compound, symmetry, functional, remark, ΔH_mix relative to Bi2SSeCl2 (P3m1) and Bi2OSeCl2 (P3m1) [meV atom⁻¹]
Bi4Cl4OSSe2, "Cm, #8", optB88-vdW, doubtful: it includes the strain energy of another functional's geometry, 14.26